Calculated properties

1. Sr6AlFeO2 [Fm-3m]: SevenNet-l3i5 (machine-learned potential) (remark: doubtful: the cell and its end members may not have kept one structure) Sr$_{3}$AlO–Sr$_{3}$FeO mixing energy (Pm$\bar{3}$m endmembers as reference) 1.871 meV per atom